{"compound": "θ-TaN(0001), with a full layer of NH in the places of the next N", "system": "surface Ta atom (bonded to 6 N; 1.2 Å below the surface's top heavy atom; one of 12 alike)", "method": "r²SCAN+rVV10", "remark": "an idealized termination", "shortest bond length Ta-N [Å]": 2.09, "longest bond length Ta-N [Å]": 2.24}